| compound | system | method | remark | stable charge with the Fermi level at the VBM of β-Ga2O3 [e] | stable charge with the Fermi level at the CBM of β-Ga2O3 [e] |
|---|---|---|---|---|---|
| O vacancy with added 2 H near the interface of amorphous Al2O3 on β-Ga2O3(-201) | 1.1 Å into the β-Ga2O3 from interface 1 | TASK | one site in one model; shallow levels aren't counted; the passivant doesn't stay bonded at the defect; includes a wider rearrangement of the stack | 4 | 2 |